DFT (PBE) predicts that GeSiO3 (space group Amm2, No. 38) has a density of 4.055 g/cc, a mean nearest-neighbour (NN) spacing of 1.766 angstrom, a lattice parameter a of 3.009 angstrom, a cell length b of 5.839 angstrom, a cell parameter along the c axis of 6.932 angstrom and an average Si-site bond length (6 nearest neighbors) of 2.123 angstrom.

DFT (PBEsol) predicts that SnNiIn2 (space group P3m1, No. 156) (at 8 GPa) has a density of states N(E) averaged over approximately E_F ± 0.2 eV of 0.505 states/eV per atom.